With r²SCAN+rVV10, we obtain for a ferroelectric Pca2_1 ZrO2(001) film sandwiched between Ti-terminated TiN(111) electrodes under short-circuit conditions (8 cation planes thick, rock-salt TiN strained to fit the film, abrupt single-domain model, polarization counted from cubic fluorite, with 1/2 N added for each outermost cation at its top interface, polarized toward the top interface) (remark: not checked against measurements) an internal electric field along the film normal (positive along the polarization) of -2.3 MV/cm.
Calculations on a ferroelectric Pca2_1 HfO2(001) film sandwiched between Ti-terminated TiN(111) electrodes under short-circuit conditions (8 cation planes thick, rock-salt TiN strained to fit the film, abrupt single-domain model, polarization counted from cubic fluorite, with 1 O added for each outermost cation at its top interface, polarized away from the top interface) with RPBE on r²SCAN+rVV10 geometries (remark: not checked against measurements) yield an internal electric field along the film normal (positive along the polarization) of -1.3 MV/cm.
With LDA on r²SCAN+rVV10 geometries, we obtain for a shorted capacitor of polar (Pca21) HfO2 (001) between Si-ended CoSi2(001) electrodes (8 cation planes thick, fluorite-type CoSi2 strained to fit the film, abrupt single-domain model, polarization counted from cubic fluorite) (remark: not checked against measurements; the electrode is strained by up to 5.6%) an internal electric field along the film normal (positive along the polarization) of 0.1 MV/cm.
With PBEsol on r²SCAN+rVV10 geometries, we obtain for a shorted capacitor of wurtzite Ga0.67Sc0.33N (0001) between Ta(110) electrodes (8 cation planes thick, ordered alloy with zigzag chains of the rarer cation, bcc Ta strained to fit the film, single domain) (remark: not checked against measurements; the electrode is strained by up to 6.4%; an interface reacted; rough, as the potential in the film isn't linear) an internal electric field along the film normal (positive along the polarization) of -0.6 MV/cm.
With RPBE on r²SCAN+rVV10 geometries, we obtain for a shorted capacitor of polar (Pca21) Hf0.5Zr0.5O2 (001) between RuAl(110) electrodes (8 cation planes thick, ordered alloy, CsCl-type RuAl strained to fit the film, abrupt single-domain model, polarization counted from cubic fluorite, with 1/2 O added for each outermost cation at its top interface, polarized toward the top interface) (remark: not checked against measurements) an internal electric field along the film normal (positive along the polarization) of 0.4 MV/cm.
Calculations on (0001)-oriented wurtzite-type Zn0.67Mg0.33O between W-terminated WN(0001) electrodes at zero bias (8 cation planes thick, ordered alloy with zigzag chains of the rarer cation, NiAs-type WN strained to fit the film, single domain) with PBEsol on r²SCAN+rVV10 geometries (remark: not checked against measurements; an interface reacted; carriers spilled into the film in r2SCAN+rVV10, so barriers and fields reflect a pinned band edge, not the interface) yield an internal electric field along the film normal (positive along the polarization) of -0.9 MV/cm.
With PBEsol on r²SCAN+rVV10 geometries, we obtain for a short-circuited metal-insulator-metal stack (metal: Ta(110), insulator: wurtzite ZnO(0001)) (thickness 8 cation planes, bcc Ta lattice-matched to the film, single-domain) (remark: not checked against measurements; an electrode reconstructed; an interface reacted; a band edge is near the Fermi level in r2SCAN+rVV10, so carriers may spill into the film) an internal electric field along the film normal (positive along the polarization) of 2.9 MV/cm.
With r²SCAN+rVV10, we obtain for a wurtzite Ga0.67Sc0.33N(0001) film sandwiched between Ta-terminated TaC(111) electrodes under short-circuit conditions (monodomain ordered-alloy ferroelectric (zigzag minority-cation chains) 8 cation layers thick, B1 TaC constrained to its in-plane lattice, abrupt interfaces) (remark: not checked against measurements) an internal electric field along the film normal (positive along the polarization) of -4.5 MV/cm.
Calculations on a ferroelectric Pca2_1 Hf0.5Zr0.5O2(001) film sandwiched between Ti-terminated TiN(111) electrodes under short-circuit conditions (8 cation planes, ordered alloy model, TiN in the rock-salt structure strained to fit the film, abrupt interfaces with a single polar domain, P counted from cubic fluorite, top-interface first electrode plane with its metal swapped for Mo, polarized away from the top interface) with LDA on r²SCAN+rVV10 geometries (remark: not checked against measurements; the film became distorted at an interface) yield an internal electric field along the film normal (positive along the polarization) of -4.6 MV/cm.
With PBEsol on r²SCAN+rVV10 geometries, we obtain for a zero-bias MIM junction of FE HfO2(111) (Pca2_1) with Ru(0001) on both sides (6 cation planes thick, hcp Ru strained to fit the film, abrupt single-domain model, polarization counted from cubic fluorite, with 1/2 O removed for each outermost cation at its top interface, polarized toward the top interface) (remark: not checked against measurements) an internal electric field along the film normal (positive along the polarization) of -1.0 MV/cm.
With LDA on r²SCAN+rVV10 geometries, we obtain for a ferroelectric Pca2_1 ZrO2(001) film sandwiched between Ta-terminated TaC(111) electrodes under short-circuit conditions (8-cation-layer film, NaCl-type TaC coherently strained to it, single domain, atomically abrupt interfaces, cubic fluorite as the polarization reference) (remark: not checked against measurements) an internal electric field along the film normal (positive along the polarization) of 4.1 MV/cm.
Calculations on a slab of Pca2_1 Hf0.5Zr0.5O2(111) in contact on both sides with the (111) surface of short-circuited rhodium electrodes (6 cation planes thick, ordered alloy, fcc Rh strained to fit the film, abrupt single-domain model, polarization counted from cubic fluorite, with 1/2 F added for each outermost cation at its top interface, polarized away from the top interface) with PBEsol on r²SCAN+rVV10 geometries (remark: not checked against measurements) yield an internal electric field along the film normal (positive along the polarization) of 0.5 MV/cm.
With TASK on r²SCAN+rVV10 geometries, we obtain for a zero-bias MIM junction of FE ZrO2(111) (Pca2_1) with Ru(0001) on both sides (6 cation planes thick, hcp Ru strained to fit the film, abrupt single-domain model, polarization counted from cubic fluorite, with 1/2 O removed for each outermost cation at its top interface, polarized away from the top interface) (remark: not checked against measurements) an internal electric field along the film normal (positive along the polarization) of 2.9 MV/cm.
With r²SCAN+rVV10, we obtain for a shorted capacitor of polar (Pca21) ZrO2 (001) between IrAl(110) electrodes (8 cation planes thick, CsCl-type IrAl strained to fit the film, abrupt single-domain model, polarization counted from cubic fluorite) (remark: not checked against measurements) an internal electric field along the film normal (positive along the polarization) of 2.2 MV/cm.
With TASK on r²SCAN+rVV10 geometries, we obtain for a shorted capacitor of polar (Pca21) Hf0.5Zr0.5O2 (001) between Ta-ended TaC(111) electrodes (8 cation planes thick, ordered alloy, rock-salt TaC strained to fit the film, abrupt single-domain model, polarization counted from cubic fluorite) (remark: not checked against measurements) an internal electric field along the film normal (positive along the polarization) of 4.6 MV/cm.
With RPBE on r²SCAN+rVV10 geometries, we obtain for a zero-bias MIM junction of FE Hf0.5Zr0.5O2(001) (Pca2_1) with W(110) on both sides (8 cation planes thick, ordered alloy, bcc W strained to fit the film, abrupt single-domain model, polarization counted from cubic fluorite, with Mg in place of all the outermost cations and 1 O removed for each outermost cation at its top interface, polarized toward the top interface) (remark: not checked against measurements; the film became distorted at an interface) an internal electric field along the film normal (positive along the polarization) of 4.5 MV/cm.
Calculations on a shorted capacitor of wurtzite Al0.67Sc0.33N (0001) on Pt(111) and under Zr-ended ZrN(111) (8 cation planes thick, ordered alloy with zigzag chains of the rarer cation, fcc Pt and rock-salt ZrN strained to fit the film, abrupt single-domain model, polarized toward the top interface) with LDA on r²SCAN+rVV10 geometries (remark: not checked against measurements; a band edge may be pinned at the Fermi level) yield an internal electric field along the film normal (positive along the polarization) of -6.7 MV/cm.
With PBEsol on r²SCAN+rVV10 geometries, we obtain for a zero-bias MIM junction of FE ZrO2(001) (Pca2_1) with Pt(111) on both sides (single-domain film of 8 cation layers, sharp interfaces, fcc Pt electrodes strained to the film lattice, P relative to cubic fluorite) (remark: not checked against measurements; the electrode is strained by up to 5.3%; an electrode reconstructed) an internal electric field along the film normal (positive along the polarization) of 2.3 MV/cm.